Relaxed structures from a DFT study of interstitial H near the interface of nitrided SiO2 on 4H-SiC(11-20)

They can include metastable forms and reference structures, such as a clean host or a free molecule. Learned potentials proposed many of the starting structures, and made any amorphous part.

A periodic cell (C68H5N12O60Si107, charge -1), relaxed in r2SCAN:
252
Lattice="10.6618 0 0 0 10.0772 0 0.2082 1.0451 27.3764" pbc="T T T"
Si 2.626 0.173 0.588
C 2.714 2.137 0.567
Si 0.94 2.887 0.634
Si 8.006 0.402 0.728
Si 9.936 5.389 0.678
Si 6.186 7.819 0.702
C 6.293 9.693 0.7
Si 6.258 2.861 0.775
N 0.866 4.651 0.85
Si 4.581 5.295 0.777
Si 0.925 7.849 0.762
N 0.996 9.612 0.849
N 7.844 2.155 0.907
N 6.205 4.613 0.898
N 4.614 7.045 0.913
N 10 7.142 0.896
C 0.034 2.137 2.133
C 8.928 4.676 2.128
C 7.198 7.181 2.148
C 3.611 9.669 2.125
Si 0.069 0.248 2.167
Si 5.368 0.271 2.196
C 5.342 2.155 2.243
Si 3.576 2.753 2.201
Si 8.904 2.785 2.172
C 3.577 4.651 2.22
Si 1.813 5.283 2.197
Si 7.159 5.293 2.195
C 1.867 7.164 2.215
Si 3.638 7.763 2.207
Si 8.973 7.808 2.177
C 8.955 9.709 2.161
Si 2.716 0.231 3.708
Si 8.066 0.26 3.734
C 2.691 2.131 3.728
C 8.06 2.163 3.749
Si 0.915 2.765 3.719
C 0.932 4.657 3.745
Si 9.818 5.295 3.724
C 9.827 7.196 3.746
Si 0.954 7.806 3.749
Si 6.295 7.811 3.728
C 0.935 9.699 3.736
C 6.282 9.703 3.726
Si 6.267 2.779 3.76
C 6.281 4.673 3.758
Si 4.491 5.287 3.759
C 4.513 7.188 3.764
Si 0.06 0.255 5.279
Si 5.394 0.254 5.271
C 0.049 2.149 5.273
C 5.381 2.15 5.288
Si 3.599 2.766 5.275
Si 8.938 2.777 5.287
C 3.604 4.656 5.288
C 8.939 4.667 5.272
Si 1.827 5.289 5.28
Si 7.164 5.298 5.288
C 1.842 7.186 5.281
C 7.175 7.193 5.271
Si 3.621 7.812 5.288
Si 8.95 7.816 5.282
C 3.614 9.701 5.261
C 8.945 9.704 5.275
Si 8.058 0.261 6.817
C 2.72 2.152 6.82
C 8.051 2.156 6.826
Si 0.943 2.776 6.814
Si 6.273 2.779 6.824
C 0.945 4.664 6.818
C 6.277 4.669 6.825
Si 4.5 5.295 6.824
Si 9.833 5.299 6.814
C 4.508 7.192 6.824
C 9.84 7.193 6.815
Si 0.955 7.815 6.816
Si 6.284 7.818 6.811
C 0.951 9.704 6.819
C 6.28 9.706 6.81
Si 2.726 10.335 6.813
C 1.848 7.194 8.344
C 7.178 7.197 8.342
C 5.387 2.159 8.357
C 10.72 2.155 8.351
Si 3.611 2.78 8.366
Si 8.943 2.78 8.366
C 3.614 4.669 8.358
C 8.946 4.668 8.353
Si 1.837 5.299 8.355
Si 7.171 5.303 8.36
Si 3.623 7.82 8.363
Si 8.954 7.819 8.352
C 3.618 9.71 8.354
C 8.951 9.709 8.353
Si 0.066 10.338 8.364
Si 5.395 10.341 8.352
C 2.723 2.159 9.911
C 8.052 2.16 9.905
Si 0.943 2.779 9.896
Si 6.275 2.787 9.897
C 0.95 4.668 9.888
C 6.284 4.676 9.897
Si 4.51 5.305 9.895
Si 9.834 5.299 9.895
C 4.522 7.202 9.899
C 9.851 7.195 9.879
Si 0.968 7.819 9.884
Si 6.298 7.825 9.884
C 0.96 9.708 9.905
C 6.289 9.714 9.88
Si 2.736 10.34 9.907
Si 8.066 10.343 9.898
C 5.395 2.175 11.429
C 10.718 2.157 11.426
C 3.636 4.684 11.429
C 8.937 4.668 11.436
Si 1.851 5.296 11.422
Si 7.163 5.312 11.441
C 1.868 7.201 11.4
C 7.19 7.21 11.409
Si 8.979 7.828 11.42
C 3.631 9.722 11.449
C 8.954 9.72 11.432
Si 5.416 10.351 11.423
Si 3.607 2.791 11.46
Si 8.932 2.774 11.46
Si 3.648 7.825 11.451
Si 10.735 10.336 11.457
Si 9.865 5.316 12.947
C 9.908 7.204 12.94
C 2.687 2.173 13.037
C 8.032 2.156 13.034
Si 0.911 2.757 12.996
Si 6.262 2.794 12.998
C 0.951 4.657 12.96
C 6.282 4.688 13.024
Si 4.498 5.32 12.999
C 4.57 7.202 13.017
Si 1.014 7.819 12.958
Si 6.338 7.831 12.976
C 0.974 9.708 13.031
C 6.312 9.725 12.96
Si 8.09 10.33 13.012
Si 2.729 10.363 13.003
N 2.027 7.132 14.221
N 10.589 2.047 14.287
N 5.243 2.159 14.282
N 3.506 4.654 14.298
N 7.356 7.177 14.256
N 9.047 9.619 14.333
Si 1.897 5.399 14.406
Si 8.966 7.86 14.431
Si 5.376 10.463 14.416
Si 9.013 2.803 14.529
Si 3.654 2.902 14.488
C 9.027 4.704 14.522
Si 7.278 5.422 14.464
Si 3.602 7.843 14.498
C 3.664 9.71 14.482
Si 10.645 10.371 14.515
H 3.143 10.066 15.381
O 6.355 10.048 15.616
O 0.934 5.174 15.719
O 9.685 7.146 15.723
H 8.44 2.309 15.797
O 6.558 5.011 15.838
Si 9.995 5.534 15.907
O 4.17 7.313 15.919
O 0.624 9.959 15.948
O 3.112 2.586 15.999
O 4.26 4.668 17.056
Si 6.419 9.881 17.218
Si 5.813 5.06 17.256
Si 3.406 3.359 17.424
O 9.511 5.087 17.374
Si 4.581 7.588 17.472
O 5.031 9.132 17.622
Si 0.532 10.209 17.583
O 7.64 8.991 17.667
O 6.53 1.307 17.778
O 1.056 1.641 17.828
O 5.792 6.565 17.83
O 9.728 10.151 18.133
O 2.106 3.841 18.241
O 6.482 3.945 18.212
O 1.626 9.26 18.331
O 4.312 2.453 18.426
O 3.329 7.325 18.459
Si 5.923 2.488 18.67
Si 1.104 2.777 18.951
Si 9.816 4.969 18.963
Si 8.632 9.113 19.002
H 9.748 8.134 19.055
O 10.327 3.452 19.263
O 0.392 5.941 19.357
Si 2.564 8.442 19.354
O 8.552 5.421 19.871
O 7.644 7.987 19.952
O 3.738 9.308 20.066
O 8.242 10.387 20.05
O 6.357 2.254 20.192
O 1.797 2.217 20.302
O 1.694 7.801 20.567
Si 0.553 6.687 20.785
Si 8.297 6.799 20.764
Si 7.177 1.065 20.958
O 9.786 7.234 21.312
O 6.012 10.105 21.446
Si 4.445 9.722 21.457
Si 2.303 1.836 21.764
O 3.651 0.979 21.898
O 0.972 5.599 21.929
O 7.394 6.438 22.067
O 7.959 1.845 22.176
O 1.096 1.008 22.484
O 4.232 8.504 22.517
O 9.575 4.034 22.633
O 2.637 3.15 22.66
Si 8.237 3.172 23.052
O 6.892 4.09 23.05
Si 10.743 5.056 23.164
Si 6.763 5.685 23.338
O 5.239 6.245 23.607
Si 4.898 7.835 23.82
O 10.103 6.267 23.995
O 6.351 8.495 24.034
Si 1.003 10.815 24.071
Si 2.267 3.357 24.214
O 1.087 4.437 24.268
O 1.912 9.56 24.494
O 10.131 10.645 24.484
O 8.575 2.726 24.589
O 7.609 5.912 24.724
O 1.652 2.002 24.855
O 8.837 8.192 25.037
O 7.542 10.473 25.033
O 3.544 3.764 25.106
Si 9.026 6.59 25.122
O 3.998 8.206 25.139
Si 8.882 1.275 25.203
Si 7.391 8.884 25.174
Si 2.843 9.164 25.751
Si 4.024 4.005 26.619
O 9.493 6.102 26.602
O 6.869 8.377 26.617
O 3.383 10.482 26.612
O 9.16 1.287 26.793
O 5.579 3.484 26.828
H 0.403 3.616 26.78
O 1.872 8.374 26.787
O 4.1 5.631 26.85
H 5.968 11.086 27.182

A periodic cell (C68H5N12O60Si107, charge +1), relaxed in r2SCAN:
252
Lattice="10.6618 0 0 0 10.0772 0 0.2082 1.0451 27.3764" pbc="T T T"
Si 2.628 0.173 0.597
C 2.718 2.134 0.561
Si 0.943 2.885 0.634
Si 8.008 0.404 0.725
Si 9.944 5.389 0.683
Si 6.189 7.82 0.71
C 6.295 9.693 0.7
Si 6.262 2.858 0.78
Si 4.581 5.29 0.775
Si 0.927 7.845 0.772
N 7.848 2.155 0.908
N 0.869 4.647 0.854
N 6.205 4.611 0.897
N 4.615 7.043 0.907
N 10.001 7.14 0.901
N 0.998 9.608 0.851
C 0.035 2.132 2.133
C 8.927 4.672 2.126
C 3.611 9.664 2.129
Si 0.067 0.244 2.168
Si 5.368 0.269 2.197
C 5.341 2.152 2.245
Si 3.576 2.749 2.199
Si 8.905 2.782 2.174
C 3.575 4.646 2.219
Si 1.812 5.278 2.202
Si 7.157 5.29 2.196
C 1.866 7.159 2.223
C 7.196 7.177 2.154
Si 3.637 7.758 2.207
Si 8.971 7.804 2.18
C 8.954 9.705 2.157
Si 2.711 0.224 3.708
Si 8.061 0.254 3.731
C 2.687 2.124 3.727
Si 0.911 2.758 3.719
C 0.927 4.65 3.75
Si 9.814 5.289 3.725
Si 6.29 7.804 3.731
C 0.931 9.692 3.741
C 6.278 9.696 3.729
C 8.057 2.156 3.751
Si 6.264 2.773 3.76
C 6.277 4.666 3.76
Si 4.487 5.28 3.759
C 4.509 7.181 3.768
C 9.822 7.189 3.752
Si 0.949 7.8 3.754
Si 0.052 0.246 5.279
Si 5.386 0.246 5.268
C 0.043 2.14 5.277
C 5.374 2.141 5.29
Si 3.592 2.757 5.271
Si 8.931 2.768 5.286
C 3.596 4.647 5.292
C 8.931 4.657 5.277
Si 1.819 5.279 5.283
Si 7.156 5.29 5.288
C 1.832 7.177 5.292
C 7.166 7.184 5.279
Si 3.611 7.803 5.288
Si 8.941 7.807 5.284
C 3.606 9.692 5.266
C 8.937 9.695 5.279
C 2.708 2.14 6.822
C 8.04 2.144 6.831
Si 0.933 2.764 6.813
Si 6.262 2.768 6.82
C 0.933 4.652 6.827
C 6.266 4.657 6.83
Si 4.488 5.284 6.822
Si 9.822 5.287 6.815
C 4.495 7.18 6.832
C 9.827 7.181 6.827
Si 0.942 7.804 6.82
Si 6.271 7.806 6.81
C 0.939 9.692 6.829
C 6.269 9.694 6.814
Si 2.714 10.323 6.81
Si 8.046 10.327 6.814
Si 5.379 10.328 8.344
C 5.373 2.145 8.358
C 10.706 2.14 8.362
Si 3.596 2.766 8.36
Si 8.93 2.765 8.363
C 3.598 4.655 8.365
C 8.931 4.654 8.363
Si 1.823 5.285 8.356
Si 7.156 5.289 8.357
C 1.83 7.18 8.359
C 7.162 7.182 8.352
Si 3.606 7.806 8.361
Si 8.937 7.805 8.353
C 3.602 9.696 8.361
C 8.936 9.694 8.361
Si 10.712 10.324 8.366
C 2.704 2.142 9.914
C 8.035 2.144 9.913
Si 0.925 2.76 9.898
Si 6.257 2.771 9.887
C 0.93 4.65 9.901
C 6.265 4.66 9.902
Si 4.49 5.288 9.893
Si 9.818 5.281 9.896
C 4.501 7.185 9.908
C 9.832 7.177 9.898
Si 0.949 7.803 9.889
Si 6.276 7.809 9.879
C 0.939 9.691 9.925
C 6.27 9.697 9.882
Si 2.715 10.324 9.903
Si 8.047 10.327 9.891
C 10.696 2.137 11.445
C 5.374 2.157 11.425
C 3.611 4.664 11.438
Si 1.827 5.274 11.424
Si 7.142 5.293 11.433
C 1.838 7.181 11.422
C 7.168 7.19 11.421
Si 3.621 7.808 11.444
Si 8.951 7.809 11.415
C 8.933 9.7 11.445
Si 5.387 10.333 11.405
Si 3.584 2.771 11.45
Si 8.914 2.755 11.454
C 8.917 4.65 11.454
C 3.602 9.703 11.457
Si 10.712 10.317 11.468
C 8.009 2.14 13.04
C 2.659 2.15 13.04
Si 0.886 2.725 13.006
Si 6.236 2.778 12.978
C 0.924 4.632 12.985
C 6.258 4.669 13.02
Si 4.471 5.296 12.993
Si 9.842 5.284 12.954
C 4.539 7.179 13.019
C 9.886 7.172 12.982
Si 1 7.799 12.974
Si 6.294 7.811 12.962
C 6.282 9.703 12.951
Si 2.703 10.344 13.003
Si 8.05 10.32 12.992
C 0.944 9.684 13.081
N 10.567 2.013 14.335
N 5.219 2.148 14.264
N 3.488 4.63 14.316
N 2 7.112 14.256
N 7.308 7.15 14.282
Si 8.879 7.869 14.349
N 8.996 9.599 14.349
Si 1.889 5.375 14.402
Si 5.339 10.462 14.373
Si 8.976 2.754 14.534
Si 3.635 2.874 14.468
Si 7.213 5.383 14.467
Si 3.584 7.828 14.486
C 3.642 9.692 14.487
C 8.986 4.68 14.555
Si 10.603 10.34 14.557
H 3.135 10.052 15.393
O 6.344 10.105 15.578
O 0.918 5.157 15.741
H 8.398 2.281 15.811
O 6.453 4.946 15.819
O 9.614 7.14 15.804
Si 9.987 5.368 15.937
O 4.175 7.311 15.908
O 3.129 2.514 15.991
O 0.42 9.873 16.081
H 9.569 7.654 16.634
O 4.136 4.667 17.135
Si 5.716 5.04 17.241
Si 6.381 9.998 17.16
Si 3.328 3.295 17.417
O 9.52 5.085 17.441
Si 4.617 7.587 17.437
O 5.118 9.113 17.621
O 7.756 9.282 17.574
Si 0.527 9.966 17.719
O 6.433 1.389 17.776
O 5.819 6.555 17.78
O 1.884 3.536 18.075
O 0.341 1.42 18.152
O 6.401 3.98 18.24
O 1.943 9.438 18.278
O 4.225 2.471 18.494
O 3.396 7.331 18.459
O 10.048 9.064 18.479
Si 5.833 2.542 18.712
Si 0.938 2.634 19.032
Si 9.868 5.009 19.04
Si 8.508 9.252 19.008
O 0.421 6.045 19.325
O 10.315 3.52 19.448
Si 2.74 8.507 19.355
O 7.881 7.987 19.782
O 8.606 5.472 19.938
O 8.278 10.564 19.928
O 3.947 9.302 20.063
O 6.317 2.308 20.215
O 1.815 2.127 20.278
O 1.768 7.916 20.506
Si 0.651 6.79 20.761
Si 8.418 6.854 20.797
Si 7.217 1.185 20.963
O 9.887 7.41 21.231
O 6.157 10.123 21.441
Si 4.567 9.764 21.483
O 3.759 1.033 21.835
Si 2.356 1.815 21.761
O 1.026 5.704 21.9
O 7.449 6.626 22.049
O 8.069 1.949 22.107
O 1.183 0.947 22.472
O 4.304 8.57 22.535
O 2.643 3.156 22.623
O 9.689 4.097 22.631
O 7.007 4.208 22.927
Si 8.33 3.265 23.033
Si 0.176 5.14 23.17
Si 6.828 5.779 23.308
O 5.292 6.29 23.562
Si 4.935 7.87 23.849
O 10.161 6.349 23.968
O 6.389 8.52 24.054
Si 1.021 10.828 24.073
Si 2.317 3.382 24.196
O 1.206 4.537 24.246
O 10.132 10.71 24.432
O 1.91 9.574 24.525
O 8.586 2.779 24.561
O 7.68 5.965 24.679
O 1.646 2.049 24.815
O 8.879 8.248 25.043
O 7.557 10.517 25.006
O 3.604 3.739 25.085
Si 9.088 6.649 25.12
O 4.005 8.215 25.139
Si 8.893 1.324 25.192
Si 7.426 8.929 25.197
Si 2.849 9.166 25.776
Si 4.041 3.994 26.618
O 9.533 6.119 26.582
O 6.901 8.398 26.623
O 3.389 10.489 26.615
O 9.164 1.315 26.778
O 5.594 3.477 26.828
H 0.405 3.619 26.777
O 4.107 5.623 26.842
O 1.883 8.365 26.799
H 5.964 11.086 27.186

A periodic cell (C68H5N12O60Si107, charge -1), relaxed in r2SCAN:
252
Lattice="10.6618 0 0 0 10.0772 0 0.2082 1.0451 27.3764" pbc="T T T"
Si 2.627 0.175 0.586
C 2.718 2.135 0.554
Si 0.942 2.885 0.625
Si 8.013 0.406 0.716
Si 9.944 5.391 0.681
Si 6.192 7.82 0.704
C 6.299 9.694 0.697
Si 6.263 2.857 0.774
N 0.87 4.647 0.846
Si 4.584 5.288 0.765
Si 0.928 7.848 0.76
N 0.998 9.611 0.847
N 7.847 2.156 0.907
N 6.207 4.609 0.892
N 4.619 7.039 0.902
N 10.005 7.142 0.899
C 0.036 2.132 2.126
C 8.93 4.671 2.123
C 7.2 7.175 2.147
C 3.613 9.662 2.118
Si 0.07 0.243 2.164
Si 5.371 0.267 2.191
C 5.342 2.15 2.238
Si 3.577 2.747 2.191
Si 8.907 2.781 2.169
C 3.579 4.644 2.209
Si 1.816 5.276 2.192
Si 7.161 5.287 2.189
C 1.87 7.157 2.209
Si 3.641 7.756 2.198
Si 8.975 7.804 2.174
C 8.957 9.704 2.151
Si 2.716 0.22 3.701
Si 8.065 0.25 3.726
C 2.69 2.119 3.718
C 8.06 2.152 3.743
Si 0.915 2.754 3.713
C 0.932 4.647 3.738
Si 9.818 5.285 3.719
C 9.827 7.186 3.742
Si 0.954 7.795 3.744
Si 6.295 7.8 3.724
C 0.935 9.689 3.732
C 6.282 9.693 3.72
Si 6.267 2.768 3.754
C 6.281 4.662 3.75
Si 4.491 5.276 3.75
C 4.513 7.177 3.756
Si 0.058 0.239 5.275
Si 5.392 0.239 5.265
C 0.047 2.134 5.266
C 5.378 2.134 5.279
Si 3.597 2.751 5.266
Si 8.936 2.761 5.281
C 3.602 4.641 5.278
C 8.937 4.651 5.264
Si 1.825 5.273 5.274
Si 7.162 5.283 5.28
C 1.84 7.171 5.276
C 7.173 7.178 5.266
Si 3.618 7.797 5.281
Si 8.948 7.801 5.277
C 3.612 9.686 5.255
C 8.943 9.689 5.269
C 2.715 2.131 6.81
C 8.046 2.135 6.817
Si 0.939 2.755 6.808
Si 6.269 2.759 6.815
C 0.941 4.644 6.809
C 6.273 4.648 6.814
Si 4.496 5.275 6.814
Si 9.829 5.278 6.806
C 4.504 7.172 6.816
C 9.836 7.173 6.809
Si 0.951 7.795 6.811
Si 6.28 7.798 6.804
C 0.946 9.684 6.817
C 6.276 9.686 6.803
Si 2.722 10.315 6.807
Si 8.054 10.318 6.811
C 5.381 2.134 8.344
C 10.714 2.129 8.346
C 3.608 4.644 8.346
C 8.94 4.643 8.34
Si 1.831 5.274 8.346
Si 7.166 5.278 8.349
C 1.841 7.17 8.338
C 7.173 7.171 8.334
Si 8.949 7.794 8.346
C 3.611 9.685 8.348
C 8.946 9.683 8.348
Si 5.389 10.317 8.343
Si 3.604 2.755 8.356
Si 8.937 2.754 8.358
Si 3.617 7.795 8.354
Si 10.722 10.313 8.365
C 2.714 2.13 9.9
C 8.045 2.129 9.895
Si 0.934 2.748 9.893
Si 6.268 2.757 9.882
C 0.942 4.637 9.875
C 6.276 4.646 9.881
Si 4.502 5.276 9.883
Si 9.827 5.268 9.882
C 4.514 7.173 9.887
C 9.843 7.165 9.872
Si 0.959 7.79 9.879
Si 6.291 7.795 9.875
C 0.95 9.679 9.912
C 6.282 9.683 9.871
Si 2.727 10.311 9.902
Si 8.06 10.312 9.894
C 5.385 2.14 11.41
C 10.708 2.121 11.426
Si 3.596 2.759 11.448
C 8.929 4.632 11.416
C 3.624 4.651 11.413
Si 1.838 5.261 11.409
Si 7.157 5.278 11.424
C 1.855 7.169 11.394
C 7.184 7.175 11.398
Si 3.637 7.793 11.436
Si 8.972 7.791 11.415
C 3.617 9.69 11.445
C 8.947 9.682 11.431
Si 5.405 10.316 11.41
Si 8.923 2.737 11.451
Si 10.724 10.302 11.475
C 0.94 4.617 12.941
Si 9.85 5.272 12.932
C 9.896 7.16 12.935
C 6.302 9.683 12.946
C 2.673 2.138 13.027
C 8.023 2.109 13.02
Si 0.895 2.714 12.999
Si 6.257 2.761 12.97
C 6.272 4.651 12.996
Si 4.491 5.281 12.978
C 4.563 7.165 12.993
Si 1 7.783 12.957
Si 6.33 7.789 12.965
Si 2.713 10.331 13.002
Si 8.082 10.283 13.009
C 0.958 9.671 13.075
N 5.231 2.133 14.244
N 2.026 7.099 14.204
N 10.576 1.997 14.303
N 3.503 4.617 14.281
N 7.335 7.127 14.253
N 9.024 9.558 14.342
Si 1.894 5.363 14.377
Si 8.954 7.788 14.438
Si 5.364 10.447 14.378
Si 8.992 2.758 14.52
Si 3.649 2.868 14.467
C 8.998 4.648 14.486
Si 7.25 5.368 14.451
Si 3.596 7.812 14.46
C 3.663 9.679 14.473
Si 10.605 10.325 14.584
H 3.151 10.026 15.381
O 6.374 10.115 15.584
O 0.94 5.131 15.67
O 9.657 7.045 15.72
H 8.401 2.26 15.777
O 6.454 4.947 15.789
Si 9.986 5.417 15.894
O 4.179 7.293 15.876
O 3.142 2.517 15.984
O 0.432 9.928 16.107
O 4.139 4.675 17.088
Si 5.716 5.054 17.211
Si 6.376 10.002 17.176
O 9.598 4.734 17.273
Si 3.296 3.33 17.412
Si 4.593 7.595 17.412
O 5.079 9.126 17.565
O 7.716 9.284 17.644
O 6.376 1.402 17.776
O 5.793 6.567 17.764
Si 0.497 10.055 17.761
O 1.867 3.615 18.043
O 0.334 1.53 18.115
O 6.388 3.999 18.22
O 1.923 9.512 18.317
H 9.263 6.641 18.362
O 3.352 7.365 18.41
O 4.193 2.519 18.503
O 10.048 9.221 18.601
Si 5.804 2.574 18.704
Si 9.741 5.296 18.882
Si 0.801 2.818 18.989
Si 8.496 9.26 19.062
Si 2.716 8.529 19.342
O 10.212 3.7 19.39
O 0.557 5.961 19.385
O 7.86 8.054 19.921
O 8.212 10.605 19.947
O 3.977 9.28 20.033
O 6.272 2.36 20.218
O 8.593 5.407 20.151
O 1.686 2.279 20.262
O 1.806 7.932 20.535
Si 0.694 6.768 20.752
Si 8.453 6.858 20.838
Si 7.176 1.241 20.963
O 9.939 7.414 21.24
Si 4.52 9.817 21.45
O 6.095 10.215 21.493
O 3.65 1.063 21.738
Si 2.267 1.889 21.69
O 1.087 5.768 21.987
O 8.033 1.996 22.122
O 7.507 6.731 22.155
O 1.125 1.008 22.453
O 4.265 8.646 22.546
O 2.614 3.181 22.622
O 9.731 4.097 22.691
O 7.024 4.269 22.949
Si 8.337 3.309 23.026
Si 0.2 5.173 23.191
Si 6.838 5.838 23.322
O 5.286 6.338 23.553
Si 4.915 7.914 23.822
O 10.143 6.351 24.009
Si 0.997 10.864 24.043
O 6.359 8.573 24.067
Si 2.302 3.399 24.189
O 1.218 4.573 24.299
O 10.114 10.727 24.435
O 1.886 9.607 24.505
O 8.557 2.803 24.57
O 7.633 6.001 24.743
O 1.626 2.068 24.816
O 7.544 10.539 25.041
O 3.609 3.72 25.079
Si 9.06 6.663 25.133
O 3.983 8.231 25.128
O 8.87 8.268 25.056
Si 8.88 1.353 25.184
Si 7.416 8.947 25.194
Si 2.827 9.186 25.744
Si 4.042 3.99 26.603
O 9.51 6.129 26.599
O 6.898 8.4 26.622
O 3.379 10.497 26.603
O 9.171 1.334 26.776
O 5.594 3.473 26.827
H 0.402 3.618 26.773
O 4.11 5.619 26.835
O 1.871 8.381 26.779
H 5.97 11.083 27.18
